Within r2SCAN, an yttrium atom occupying a hafnium lattice site in o-HfO2 in No. 29 (dopant: Y, 12.5%) is found to have a net μ_spin per cell of 1 μB and a largest atomic spin magnetic moment of 0.209 μB.
S substituting for Cl (site 3 of 3) in Zn2Cl3Br in Pmm2 (1 in 12) was studied in r2SCAN+D4, where its net μ_spin per cell equals 1 μB and its largest atomic spin magnetic moment equals 0.543 μB.
Within SCAN+rVV10, a lead atom occupying a lithium lattice site in trirutile-type Li2GeF6 (1 out of 8) is found to have a net μ_spin per cell of 1 μB and a largest atomic spin magnetic moment of 0.420 μB.
Within EV93, Bi substituting for Zn (site 2 of 2) in Zn3WN4 in Pmn21 (1 in 12) is found to have a net μ_spin per cell of 0.998 μB and a largest atomic spin magnetic moment of 0.253 μB.
A gold atom occupying a magnesium lattice site in tetragonal SrMg2H6 (strontium magnesium hydride) in No. 123 (1 out of 8) was studied in PBEsol (remark: doubtful: the moment doesn't fit the electron count, so bands are partly filled on this k-mesh), where its net μ_spin per cell equals 0.778 μB and its largest atomic spin magnetic moment equals 0.170 μB.
A bismuth atom occupying a hafnium lattice site in tetragonal perovskite SrHfO3 (1 out of 8) was studied in r2SCAN (remark: doubtful: the moment doesn't fit the electron count, so bands are partly filled on this k-mesh), where its net μ_spin per cell equals 0.778 μB and its largest atomic spin magnetic moment equals 0.142 μB.
Within PBEsol, Si substituting for As (site 3 of 3) in Al7N2As5 in Cm (1 in 10) (remark: doubtful: it relaxed to a cell whose proportions differ from the given one's by over 8%) is found to have a net μ_spin per cell of 0.272 μB and a largest atomic spin magnetic moment of 0.033 μB.
Co substituting for Ir in Y3Ir2Pd in Cmmm (25% Co) was studied in r2SCAN (remark: doubtful), where its net μ_spin per cell equals 1.448 μB and its largest atomic spin magnetic moment equals 1.638 μB.
Within WC, an iodine atom occupying a tellurium lattice site (3-fold site) in monoclinic RuFeTe4 (ruthenium iron telluride) in No. 10 (1 out of 16) is found to have a net μ_spin per cell of 1 μB and a largest atomic spin magnetic moment of 0.274 μB.
Within v2-sregTM, a neutral Ac interstitial in AcCuTeO6 in P312 (27-atom cell) is found to have a net μ_spin per cell of 3 μB and a largest atomic spin magnetic moment of 0.637 μB.
Within r2SCAN+rVV10, Mn substituting for Cd (next to 4 Se) in MgCd4S3Se2 in Cm (1 in 12) is found to have a net μ_spin per cell of 5 μB and a largest atomic spin magnetic moment of 4.392 μB.
A hafnium atom occupying an yttrium lattice site in cubic intermetallic YRhZn4 in No. 216 (1 out of 4) was studied in PBEsol (remark: doubtful), where its net μ_spin per cell equals 0.172 μB and its largest atomic spin magnetic moment equals 0.025 μB.